Calculated properties

When the (110) surface of TiFe (space group Pm-3m) (4.1 Å film) is calculated with r2SCAN, the electronic density of states near the Fermi level (within about 0.2 eV) is 1.298 states/eV per atom.
We ran LDA (VWN) on the (110) facet of FeCoB (space group Fmmm) (7.1 Å thick) and found that its electronic density of states near the Fermi level (within about 0.2 eV) is 0.818 states/eV per atom, its spin polarisation in the vicinity of the Fermi level is -32.28 % and its largest single-site spin moment (m$_{max}$) is 2.543 Bohr magnetons.
We ran PBEsol on the (100) facet of MoCoSi (space group Pnma) (12.1 Å thick) and found that its electronic density of states near the Fermi level (within about 0.2 eV) is 0.956 states/eV per atom.
When the (110) facet of zinc-blende NbN (13.5 Å thick) is calculated with r2SCAN (remark: doubtful), the electronic density of states near the Fermi level (within about 0.2 eV) is 0.189 states/eV per atom.
We ran r2SCAN on the (10$\bar{1}$0) facet of MnPdGe (space group P$\bar{6}$2m) (16.3 Å thick) and found that its electronic density of states near the Fermi level (within about 0.2 eV) is 0.355 states/eV per atom, its spin polarisation in the vicinity of the Fermi level is -13.18 % and its largest single-site spin moment (m$_{max}$) is 3.938 Bohr magnetons.
When the (100) facet of umangite (Cu$_3$Se$_2$) (12.5 Å thick) is calculated with rVV10, the electronic density of states near the Fermi level (within about 0.2 eV) is 0.679 states/eV per atom.
When the (010) facet of MnP-type PtGe (space group Pnma) (5.5 Å thick) is calculated with PBEsol, the electronic density of states near the Fermi level (within about 0.2 eV) is 0.485 states/eV per atom.
When FeCoNi (space group P3m1) is calculated with rev-vdW-DF2, the electronic density of states near the Fermi level (within about 0.2 eV) is 1.298 states/eV per atom, the mean magnitude of the group velocity on the Fermi surface is 2.378 10⁵ m/s, the spin polarisation in the vicinity of the Fermi level is -58.38 % and the largest single-site spin moment (m$_{max}$) is 2.309 Bohr magnetons.
When the (10$\bar{1}$0) facet of TaMoN$_2$ (space group P$\bar{3}$m1) (9.9 Å thick) is calculated with rev-vdW-DF2, the electronic density of states near the Fermi level (within about 0.2 eV) is 0.407 states/eV per atom.
We ran PBE on the (111) surface of L12 Ni3Fe (space group Pm-3m) (6.0 Å film) and found that its electronic density of states near the Fermi level (within about 0.2 eV) is 0.939 states/eV per atom, its spin polarisation in the vicinity of the Fermi level is -58.84 % and its largest single-site spin moment (m$_{max}$) is 2.946 Bohr magnetons.
When CaSb$_2$ (space group Cmcm) is calculated with LDA, the electronic density of states near the Fermi level (within about 0.2 eV) is 0.295 states/eV per atom.
We ran PBE on the (010) facet of PtPdGe$_2$ (space group P2$_1$/m) (7.3 Å thick) and found that its electronic density of states near the Fermi level (within about 0.2 eV) is 0.390 states/eV per atom.
When the (010) facet of HfZrTiN$_3$ (space group Imm2) (4.4 Å thick) is calculated with PBEsol, the electronic density of states near the Fermi level (within about 0.2 eV) is 0.465 states/eV per atom.
We ran PBEsol on LiCo2GaO4 (space group C2/m) (remark: doubtful) and found that its electronic density of states near the Fermi level (within about 0.2 eV) is 0.088 states/eV per atom.
We ran r2SCAN on the (001) facet of pyrite-type PdSe$_2$ (12.5 Å thick) and found that its electronic density of states near the Fermi level (within about 0.2 eV) is 0.412 states/eV per atom.
When the (100) facet of Ru$_3$RhCo$_2$Al$_6$ (space group P2/m) (18.6 Å thick) is calculated with PBEsol, the electronic density of states near the Fermi level (within about 0.2 eV) is 0.653 states/eV per atom.
When the (110) facet of PdNiSi$_2$ (space group P2$_1$/m) (8.6 Å thick) is calculated with PBE, the electronic density of states near the Fermi level (within about 0.2 eV) is 0.331 states/eV per atom.
When the (110) surface of TaNb3 (space group Fm-3m) (9.3 Å film) is calculated with PBEsol, the electronic density of states near the Fermi level (within about 0.2 eV) is 1.275 states/eV per atom.
We ran PBE+D3(BJ) on a (111) surface slab of LiCd (roughly 8 Å in thickness, outermost Cd sites occupied by Zn) and found that its electronic density of states near the Fermi level (within about 0.2 eV) is 0.473 states/eV per atom.
We ran WC on the (110) facet of Heusler TiFe$_2$Sn (6.3 Å thick) (remark: doubtful) and found that its electronic density of states near the Fermi level (within about 0.2 eV) is 1.390 states/eV per atom.
When the (100) surface of PtCuAl4 (space group I422) (12.2 Å film) is calculated with PBE, the electronic density of states near the Fermi level (within about 0.2 eV) is 0.404 states/eV per atom.
When the (11-20) surface of Pd2AgSn2 (space group P3m1) (4.4 Å film) is calculated with PBE (remark: doubtful), the electronic density of states near the Fermi level (within about 0.2 eV) is 0.480 states/eV per atom.
We ran PBEsol on the (11$\bar{2}$0) facet of ordered NiP$_{0.5}$As$_{0.5}$ (space group P$\bar{6}$m2) (7.0 Å thick) and found that its electronic density of states near the Fermi level (within about 0.2 eV) is 0.598 states/eV per atom.
We ran r2SCAN on a (110) surface slab of PtNiZn$_2$ (thickness ≈ 9 Å, indexed as {101} in the underlying tetragonal cell, Pd substituted for the outermost Ni) (remark: doubtful) and found that its electronic density of states near the Fermi level (within about 0.2 eV) is 0.307 states/eV per atom.